Computed values

pristine AlN(10-10), C atom (bonded to 3 H and C; one of 4 alike) of intact adsorbed Hf(NEtMe)4, adsorbed at a surface density of 0.59 × 10¹⁴ per cm² by PBEsol ΔSCF on r²SCAN+rVV10 geometries (remark: its lab check passed, but had no case like this; partly dissociated, with a bond stretched by over 18%; at best metastable, as a reacted form is lower) => core-level C 1s binding energy (from the vacuum level of the adsorbate-free surface, calibrated to one measured line) 289.86 eV
hydroxylated bixbyite Y2O3(111) surface with 3.1 bridging OH groups per nm², C atom (in CH3O3S; bonded to 3 H and S) of the adsorbed product of the step OH* + MeSO3H → O3SMe* + H2O, adsorbed at a surface density of 0.52 × 10¹⁴ per cm² by r²SCAN ΔSCF on r²SCAN+rVV10 geometries (remark: its lab check passed, but had no case like this; the product may have lower forms) => core-level C 1s binding energy (from the vacuum level of the adsorbate-free surface, calibrated to one measured line) 290.79 eV
clean W(110), C atom (in C6H14N; bonded to H, N and 2 C; one of 2 alike) of the adsorbed product of the step SiH3(NiPr2) → SiH3* + NiPr2*, adsorbed at a surface density of 0.88 × 10¹⁴ per cm² by RPBE ΔSCF on r²SCAN+rVV10 geometries (remark: its lab check passed, but had no case like this; the product may have lower forms) => core-level C 1s binding energy (from the Fermi level, calibrated to one measured line) 285.51 eV
clean amorphous Al2O3 surface, C atom (in CF; bonded to F, and to O and Al of the surface) of reacted CF2 (split into CF (on Al and O) and F (on Al)), adsorbed at a surface density of 0.90 × 10¹⁴ per cm² by r²SCAN ΔSCF on r²SCAN+rVV10 geometries (remark: its lab check passed, but had no case like this; one small patch, and a learned potential made the glass; other products may be lower; less sure, as electrons probably drifted into a level that the hole pulls down) => core-level C 1s binding energy (from the vacuum level of the adsorbate-free surface, calibrated to one measured line) 295.16 eV
pristine GaN(10-10), C atom (bonded to 3 H and C; one of 2 alike) of intact adsorbed iPrOH, adsorbed at a surface density of 1.01 × 10¹⁴ per cm² by PBEsol ΔSCF on r²SCAN+rVV10 geometries (remark: its lab check passed, but had no case like this; at best metastable, as a reacted form is lower) => core-level C 1s binding energy (from the vacuum level of the adsorbate-free surface, calibrated to one measured line) 289.96 eV
pristine TiN(100), C atom (in C4H10AlO; bonded to 3 H and C; one of 2 alike) of the adsorbed product of the step AlMe2(OiPr) → AlMe(OiPr)* + Me*, adsorbed at a surface density of 0.86 × 10¹⁴ per cm² by RPBE ΔSCF on r²SCAN+rVV10 geometries (remark: its lab check passed, but had no case like this; the program warned about the relaxation's electronic state; the product may have lower forms; the hole is probably overscreened in this small cell; a charge-transfer final state, so the main line may lie higher) => core-level C 1s binding energy (from the Fermi level, calibrated to one measured line) 286.24 eV
amorphous HfO2 bearing 6.7 OH groups per square nanometer, C atom (in a molecule with no bond to the surface; bonded to O and Mo; one of 6 alike) of intact adsorbed Mo(CO)6, adsorbed at a surface density of 0.84 × 10¹⁴ per cm² by HSE06 ΔSCF on r²SCAN+rVV10 geometries (remark: its lab check passed, but had no case like this; one small patch, and a learned potential made the glass; less sure, as electrons probably drifted into a level that the hole pulls down) => core-level C 1s binding energy (from the vacuum level of the adsorbate-free surface, calibrated to one measured line) 292.95 eV
wurtzite ZnO(10-10) hydroxylated to 3.0 terminal and 3.0 bridging OH plus 3.0 adsorbed H2O per nm², C atom (in C6H18N3Sn; bonded to 3 H and N; one of 6 alike) of the adsorbed product of the step O-H* + Sn(NMe2)4 → O-Sn(NMe2)3* + HNMe2, adsorbed at a surface density of 0.75 × 10¹⁴ per cm² by r²SCAN ΔSCF on r²SCAN+rVV10 geometries (remark: its lab check passed, but had no case like this; the product may have lower forms) => core-level C 1s binding energy (from the vacuum level of the adsorbate-free surface, calibrated to one measured line) 290.22 eV
hydroxylated bixbyite In2O3(111) surface with 3.4 bridging OH groups per nm², C atom (in C12H33HfN4; bonded to 2 H, N and C; C-N 1.49 Å, C-C 1.52 Å; one of 2 alike) of reacted Hf(NEtMe)4 (turned into C12H33HfN4 (with H from the slab, on O)), adsorbed at a surface density of 0.56 × 10¹⁴ per cm² by HSE06 ΔSCF on r²SCAN+rVV10 geometries (remark: its lab check passed, but had no case like this; other products may be lower) => core-level C 1s binding energy (from the vacuum level of the adsorbate-free surface, calibrated to one measured line) 290.44 eV
clean Co(0001), C atom (bonded to 2 H and C, and to 2 Co of the surface; one of 2 alike) of intact adsorbed C2H4, adsorbed at a surface density of 1.19 × 10¹⁴ per cm² by PBEsol ΔSCF on r²SCAN+rVV10 geometries => core-level C 1s binding energy (from the Fermi level, calibrated to one measured line) 284.24 eV
bare MgO(100), C atom (bonded to 3 H and C; one of 4 alike) of intact adsorbed SiH2(NEt2)2, coverage 0.57 per nm² by r²SCAN ΔSCF on r²SCAN+rVV10 geometries (remark: its lab check passed, but had no case like this) => core-level C 1s binding energy (from the vacuum level of the adsorbate-free surface, calibrated to one measured line) 289.49 eV
clean Cu(100), C atom (bonded to 3 C and Ru) of intact adsorbed Ru(EtCp)2, adsorbed at a surface density of 0.99 × 10¹⁴ per cm² by r²SCAN ΔSCF on r²SCAN+rVV10 geometries (remark: its lab check passed, but had no case like this; partly dissociated, with a bond stretched by over 18%) => core-level C 1s binding energy (from the Fermi level, calibrated to one measured line) 284.92 eV
clean Pt(111), C atom (in C2H5Ga; bonded to 3 H and C) of reacted GaEt3 (split into C2H5Ga (on Pt) and 2 × C2H5 (on Pt)), adsorbed at a surface density of 0.94 × 10¹⁴ per cm² by RPBE ΔSCF on r²SCAN+rVV10 geometries (remark: its lab check passed, but had no case like this; other products may be lower; a charge-transfer final state, so the main line may lie higher) => core-level C 1s binding energy (from the Fermi level, calibrated to one measured line) 284.57 eV
OH/H-terminated Si(100)-(2×1) (one of each per dimer, all OH on the same side of the dimer row), C atom (in C10H10Ni; bonded to H and 2 C, and to Si of the surface; one of 2 alike) of reacted NiCp2 (inserted into a surface Si-Si bond), adsorbed at a surface density of 0.85 × 10¹⁴ per cm² by HSE06 ΔSCF on r²SCAN+rVV10 geometries (remark: its lab check passed, but had no case like this; the surface is metastable, as it has a lower form; other products may be lower) => core-level C 1s binding energy (from the vacuum level of the adsorbate-free surface, calibrated to one measured line) 288.75 eV
dried amorphous SiO2, with strained, exposed Si and 1.4 free OH per nm², C atom (bonded to 2 H, O and C; one of 3 alike) of intact adsorbed (3-aminopropyl)triethoxysilane, coverage 0.69 per nm² by PBEsol ΔSCF on r²SCAN+rVV10 geometries (remark: its lab check passed, but had no case like this; one small patch, and a learned potential made the glass; the surface is metastable, as it has a lower form) => core-level C 1s binding energy (from the vacuum level of the adsorbate-free surface, calibrated to one measured line) 292.56 eV
clean Si0.5Ge0.5(100)-p(2×2) with buckled dimers, C atom (in C8H13Pt; bonded to H and 2 C, and to Si of the surface) of reacted Pt(MeCp)Me3 (split into C8H13Pt (on Ge and Si) and CH3 (on Si)), adsorbed at a surface density of 0.82 × 10¹⁴ per cm² by HSE06 ΔSCF on r²SCAN+rVV10 geometries (remark: its lab check passed, but had no case like this; one random arrangement of the alloy; other products may be lower) => core-level C 1s binding energy (from the vacuum level of the adsorbate-free surface, calibrated to one measured line) 289.47 eV
bare β-Si3N4(0001), C atom (in C6H17N2Si; bonded to 3 H and N; C-N 1.50 Å; one of 3 alike) of reacted SiMe2(NMe2)2 (split into C6H17N2Si (on N and Si) and H (on N)), coverage 0.67 per nm² by HSE06 ΔSCF on r²SCAN+rVV10 geometries (remark: its lab check passed, but had no case like this; the surface is metastable, as it has a lower form; other products may be lower) => core-level C 1s binding energy (from the vacuum level of the adsorbate-free surface, calibrated to one measured line) 291.68 eV
hydroxylated anatase TiO2(001), with 4.7 terminal OH per nm², C atom (in C2H6Al; bonded to 3 H and Al; C-Al 1.95 Å) of the adsorbed product of the step O-H* + AlMe3 → O-AlMe2* + CH4, coverage 0.78 per nm² by HSE06 ΔSCF on r²SCAN+rVV10 geometries (remark: its lab check passed, but had no case like this; the real surface's full reconstruction is left out; the product may have lower forms) => core-level C 1s binding energy (from the vacuum level of the adsorbate-free surface, calibrated to one measured line) 288.07 eV
bare monoclinic ZrO2(-111), C atom (bonded to 3 H and C; one of 2 alike) of intact adsorbed AlMe2(OiPr), coverage 0.75 per nm² by r²SCAN ΔSCF on r²SCAN+rVV10 geometries (remark: its lab check passed, but had no case like this) => core-level C 1s binding energy (from the vacuum level of the adsorbate-free surface, calibrated to one measured line) 289.75 eV
clean Ru(0001), C atom (bonded to H and 2 C, and to Ru of the surface; one of 4 alike) of intact adsorbed HfCp2Cl2, adsorbed at a surface density of 0.99 × 10¹⁴ per cm² by PBEsol ΔSCF on r²SCAN+rVV10 geometries (remark: its lab check passed, but had no case like this; partly dissociated, with a bond stretched by over 18%) => core-level C 1s binding energy (from the Fermi level, calibrated to one measured line) 284.28 eV
clean Si-Co-Si trilayer-terminated CoSi2(111), C atom (bonded to 2 H, N and C) of intact adsorbed HNEtMe, adsorbed at a surface density of 0.91 × 10¹⁴ per cm² by r²SCAN ΔSCF on r²SCAN+rVV10 geometries (remark: its lab check passed, but had no case like this) => core-level C 1s binding energy (from the Fermi level, calibrated to one measured line) 286.03 eV
clean hexagonal La2O3(0001), C atom (bonded to O and 2 C) of intact adsorbed hexafluoroacetylacetone (enol), adsorbed at a surface density of 0.83 × 10¹⁴ per cm² by HSE06 ΔSCF on r²SCAN+rVV10 geometries (remark: its lab check passed, but had no case like this; a little less sure, as it converged slowly) => core-level C 1s binding energy (from the vacuum level of the adsorbate-free surface, calibrated to one measured line) 291.80 eV
amorphous Ta2O5 bearing 4.7 OH groups per square nanometer, C atom (in C4H10Al; bonded to 3 H and C; C-C 1.54 Å) of the adsorbed product of the step O-H* + AlEt3 → O-AlEt2* + C2H6, adsorbed at a surface density of 0.79 × 10¹⁴ per cm² by HSE06 ΔSCF on r²SCAN+rVV10 geometries (remark: its lab check passed, but had no case like this; one small patch, and a learned potential made the glass; the surface is metastable, as it has a lower form; the product may have lower forms) => core-level C 1s binding energy (from the vacuum level of the adsorbate-free surface, calibrated to one measured line) 288.73 eV
(111) surface of iridium with 25% of its fcc hollows occupied by oxygen in a 2×2 superstructure, C atom (bonded to 2 H, N and C; C-N 1.47 Å, C-C 1.52 Å) of intact adsorbed SiH3(NEt2), adsorbed at a surface density of 0.98 × 10¹⁴ per cm² by r²SCAN ΔSCF on r²SCAN+rVV10 geometries (remark: its lab check passed, but had no case like this; at best metastable, as a reacted form is lower) => core-level C 1s binding energy (from the Fermi level, calibrated to one measured line) 285.64 eV
bare Ti(0001), C atom (in C5H7O; bonded to 2 C, and to 3 Ti of the surface) of reacted acetylacetone (enol) (split into C5H7O (on Ti), O (on Ti) and H (on Ti)), coverage 0.84 per nm² by PBEsol ΔSCF on r²SCAN+rVV10 geometries (remark: its lab check passed, but had no case like this; other products may be lower) => core-level C 1s binding energy (from the Fermi level, calibrated to one measured line) 283.82 eV
clean Ta(110), C atom (in C2H5Ga; bonded to 2 H, C and Ga) of reacted GaEt3 (split into C2H5Ga (on Ta), C2H5 (on Ta), C2H4 (on Ta) and H (on Ta)), adsorbed at a surface density of 0.81 × 10¹⁴ per cm² by r²SCAN ΔSCF on r²SCAN+rVV10 geometries (remark: its lab check passed, but had no case like this; other products may be lower; a charge-transfer final state, so the main line may lie higher) => core-level C 1s binding energy (from the Fermi level, calibrated to one measured line) 283.82 eV
Mo(110), with half a layer of O in threefold hollows (2×1), C atom (in C13H17HfO; bonded to 3 H and C; 3.0 Å above the adsorbate-free surface's top heavy atom) of reacted Hf(MeCp)2Me(OMe) (split into C13H17HfO (on Mo and O) and CH3 (on Mo)), coverage 0.55 per nm² by PBEsol ΔSCF on r²SCAN+rVV10 geometries (remark: its lab check passed, but had no case like this; other products may be lower) => core-level C 1s binding energy (from the Fermi level, calibrated to one measured line) 285.04 eV
bare cubic TaN(100), distorted, C atom (bonded to H, 2 C and Mg, and to Ta of the surface; C-C 1.57 to 1.63 Å, C-Mg 2.20 Å, C-surface Ta 2.38 Å; one of 2 alike) of intact adsorbed MgCp2, coverage 0.65 per nm² by PBEsol ΔSCF on r²SCAN+rVV10 geometries (remark: its lab check passed, but had no case like this; the thin slab distorts; the surface is metastable, as it has a lower form; partly dissociated, with a bond stretched by over 18%; the slab is probably too thin, so it may be 0.4 eV off) => core-level C 1s binding energy (from the Fermi level, calibrated to one measured line) 284.32 eV
bare diamond(100) with an (2×1) reconstruction of symmetric dimers, surface C atom (bonded to H and 3 C; 0.1 Å above the adsorbate-free surface's top heavy atom) beside reacted MeOH (split into CH3O (on C) and H (on C)), adsorbed at a surface density of 0.99 × 10¹⁴ per cm² by r²SCAN ΔSCF on r²SCAN+rVV10 geometries (remark: other products may be lower) => core-level C 1s binding energy (from the vacuum level of the adsorbate-free surface, calibrated to one measured line) 290.47 eV, core-level C 1s binding-energy shift (relative to the substrate's own line) -0.48 eV, initial-state part of the C 1s shift (relative to the substrate's own line) -0.65 eV, final-state (screening) part of the C 1s shift (relative to the substrate's own line) 0.17 eV